{"formula": "amorphous form of InGaZnO4", "case": "Ga atom (neighbours O at 1.75, 1.76 and 1.79 Å; nearest metal Ga at 3.04 Å; 2.08 Å from the defect) at an O vacancy (charge +2; the missing O was bonded to 2 Ga and 1 Zn; nearest metals Zn at 1.9 Å, Ga at 2.1 Å, Ga at 2.7 Å, In at 3.6 Å and Ga at 3.8 Å)", "xc": "LAK ΔSCF on r2SCAN geometries", "remark": "not checked against measurements; a learned potential made the glass; includes a lasting rearrangement of the glass; without the cell's charged background, about 0.2 eV higher per unit of positive charge", "Ga 2p BE shift vs. mean Ga BE of the defect-free film [eV]": 0.79}
{"formula": "amorphous SiO2 with 4.1 OH per nm²", "case": "reaction CF3COOH → O2CCF3* + H* (opening one of the surface's Si-O bonds), 1.45 nm² cell, gas at 10 Pa", "xc": "transition-state theory on HSE06-D3(BJ)//r2SCAN+rVV10", "remark": "r2SCAN+rVV10 missed its lab check on sticking probabilities; a lower path may exist; one patch of a glass that a learned potential made; the product can fall back, so it assumes a further step that takes 1 s; the slab has a lower form; with estimated vibrations", "log₁₀ of the net reaction rate per surface site (s⁻¹) at 150 °C, side reactions ignored": -9.4, "log₁₀ of the net reaction rate per surface site (s⁻¹) at 250 °C, side reactions ignored": -10.1, "log₁₀ of the net reaction rate per surface site (s⁻¹) at 350 °C, side reactions ignored": -10.9, "log₁₀ of the net reaction rate per surface site (s⁻¹) at 450 °C, side reactions ignored": -11.5}
{"formula": "gas-phase dissociation TeH(SMe)⁻ → Te(SMe)⁻ + H", "xc": "ωB97M-V//ωB97X-D3(BJ)", "remark": "not checked against measurements", "0 K dissociation energy [eV]": 1.43}
{"formula": "amorphous form of In2O3", "case": "O atom (bonded to 4 In; 3.69 Å from the defect) at an O vacancy (charge 0; the missing O was bonded to 4 In; nearest metals In at 2.0 Å, In at 2.0 Å, In at 2.4 Å, In at 2.7 Å and In at 4.0 Å)", "xc": "r²SCAN", "remark": "such values missed their lab check; a learned potential made the glass; it may ionize in a larger cell", "C_Q (e²qQ/h) of ¹⁷O [MHz]": -1.89, "asymmetry parameter η of the electric field gradient tensor": 0.27}
{"formula": "aqueous cleavage of the Si-O bond of SiF2-O in the ring SiF2O(SiH2O)4 (a cluster model of SiO2) by HF", "case": "1 M etchant, 3 more waters treated explicitly, associative channel", "xc": "ωB97M-V/C-PCM//B3LYP-D4", "remark": "this method missed its lab check", "ΔG(separated reactants → reactant complex) at 25 °C [kJ mol⁻¹]": 28.2, "free energy of TS1 (Si–F formation with H transfer) relative to the isolated reactants at 25 °C [kJ mol⁻¹]": 44.9, "ΔG of the adduct intermediate with respect to the separate reactants at 25 °C [kJ mol⁻¹]": 33.8, "free-energy change from the separated reactants to the second transition state (Si–O bond scission accompanied by hydrogen transfer) at 25 °C [kJ mol⁻¹]": 47.2, "relative free energy of the product complex (PC) at 25 °C, with the sum of the isolated reactants set to zero [kJ mol⁻¹]": 45.8}
{"formula": "an adlayer of CH3O on Ir(211)", "case": "1.09 nm² cell", "xc": "optB88-vdW//rev-vdW-DF2", "remark": "the surface itself rearranges", "ΔE_f per adsorbate at θ = 12.8 nm⁻² (ref. CH4(g), H2O(g), H2(g)) [eV]": 1.53}
{"formula": "amorphous In-Ga-Zn oxide (In:Ga:Zn = 2:2:1)", "case": "Ga atom (neighbours O at 1.89, 1.97, 1.99, 2.06 and 2.07 Å; H at 1.78 Å; nearest metal In at 3.10 Å; 1.78 Å from the defect) at interstitial H (charge -1; as H on metal; nearest metals Ga at 1.8 Å, In at 2.0 Å, In at 2.7 Å, In at 3.0 Å and Ga at 3.0 Å)", "xc": "HSE06 on r2SCAN geometries", "remark": "such values missed their lab check; a learned potential made the glass; usually not the lowest form at this charge", "gallium-71 quadrupolar coupling C_Q [MHz]": 14.8, "asymmetry parameter η of the electric field gradient tensor": 0.69}
{"formula": "Al(111) with 0.9 H/nm² on the terrace", "case": "etch step *AlH + *H → AlH2(g) (the Al is an adatom, and takes H from the terrace), 1.10 nm^2 surface supercell", "xc": "RPBE//r2SCAN+rVV10", "remark": "not checked against measurements; the initial surface has a lower form", "reaction energy with the adsorbed products as the final state [eV]": -0.67}
{"formula": "surface decomposition of SiF3CH3* to SiF2CH3* + F* on the Si termination of Mo3Si(110)", "xc": "RPBE//rev-vdW-DF2", "transition-state energy relative to the gas-phase reactant [eV]": 1.28}
{"formula": "clean tungsten (110) surface", "case": "reaction Mo(C6H6)2 → Mo(C6H6)* + C6H6* at a full inhibitor layer of butanethiol (bound by BuSH → C4H9* + S* + ½ H2; 2.7 per nm²), 1.48 nm² slab cell, gas phase at 10 Pa", "xc": "transition-state theory on r2SCAN+rVV10", "remark": "not checked against measurements; from a constrained structure, not a true saddle; the inhibitors move aside, over an unknown barrier; with estimated vibrations", "base-10 logarithm of the Arrhenius A factor for reaction from the adsorbed precursor state in s⁻¹ at 250 °C": 11.0, "log10(k/s⁻¹) from the adsorbed state at 250 °C": -6.7}
{"formula": "dissociation of an isolated WSCl molecule into WCl and S⁻ upon capture of a free electron", "xc": "CCSD(T)//ωB97X-D3(BJ)", "remark": "not checked against measurements", "thermochemical threshold at 0 K [eV]": 3.55}
{"formula": "Cu", "sg": "Fm-3m", "case": "suspended (111)-oriented film, 0.62 nm in thickness,, 3 layers of atoms, upper face decorated with ordered oxygen adatoms (9 nm⁻²), J ∥ [10-1], T = 300 K", "xc": "PBEsol on rescaled r2SCAN geometries", "remark": "not checked against measurements; functionals differ widely on its moments", "Sharvin conductance per unit width with E_F shifted by -0.2 eV [G₀/nm]": 4.63, "Sharvin conductance per unit width with E_F shifted by -0.1 eV [G₀/nm]": 6.11, "Sharvin conductance per unit width with E_F shifted by +0.1 eV [G₀/nm]": 4.93, "Sharvin conductance per unit width with E_F shifted by +0.2 eV [G₀/nm]": 5.73}
{"formula": "gas-phase reaction AgH → Ag + H", "xc": "CCSD(T)//PBE0-D3(BJ)", "remark": "not checked against measurements", "ΔH_diss(298 K) of the bond [kJ mol⁻¹]": 229.2}
{"formula": "the reaction Ti(N(CH3)2)2(NH3)* → Ti(N(CH3)2)2(NH2)* + H* on N/Ti-terminated TiN(100)", "xc": "r2SCAN+rVV10//rev-vdW-DF2", "remark": "this method puts whole depositions too far uphill", "reaction energy for separately adsorbed reactants and products [eV]": -0.39}
{"formula": "the gas-phase dissociative electron attachment e⁻ + LaCp3 → LaCp2⁻ + Cp", "xc": "B2GP-PLYP-D3(BJ)//ωB97X-D3(BJ)", "remark": "not checked against measurements; a ground state's spin is unsure", "thermochemical threshold at 0 K [eV]": 3.99}
{"formula": "the reaction MoBr2* + H* → MoBr* + HBr* on Si-terminated tetragonal MoSi2(112)", "xc": "r2SCAN+rVV10//rev-vdW-DF2", "remark": "this method puts whole depositions too far uphill", "reaction energy for separately adsorbed reactants and products [eV]": 2.01}